First-principles data

Sr2AgPdAu8 [P-6m2] was studied in PBEsol, where its E_f equals -0.4 eV/atom.

Within SOGGA11, Co₂Ag₂CuRu [C2/m] (remark: doubtful: it includes the strain energy of another functional's geometry) is found to have an E_f of 0.4 eV/atom.

Within vdW-DF3-opt1, Al2AsSb [P3m1] (remark: doubtful: it includes the strain energy of another functional's geometry) is found to have an E_f of -0.3 eV/atom.

Within PBEsol, Co2Ag [P-3m1] is found to have an E_f of 0.2 eV/atom.

Within HSE06, Y₅GaGe₃ [Cm] is found to have an E_f of -0.9 eV/atom.

Mg2Ge3O8 [P63mc] was studied in r²SCAN, where its E_f equals -2.2 eV/atom.

Within r²SCAN, TaW₂MoN₄ [P6̄m2] is found to have an E_f of -0.6 eV/atom.

Within SCAN+rVV10, In3Ga5As7Sb [Pm] (remark: doubtful: it includes the strain energy of another functional's geometry) is found to have an E_f of -0.3 eV/atom.